Simulation summary

binary-encounter-Bethe (BEB) theory on G0W0 levels//ωB97X-D3(BJ) predicts that gaseous TiCl3(OiPr) (name: trichloro(isopropoxo)titanium) (remark: not checked against measurements) has a maximum total EI cross section of 23.5 Å² and an electron energy at the ionization cross section maximum of 74 eV. binary-encounter-Bethe (BEB) theory on Hartree-Fock orbitals with an ωB97M-V threshold gives gaseous SiCl3(SH) (name: trichloro(sulfanyl)silane) (remark: this method missed its lab check) a maximum total EI cross section of 14.9 Å².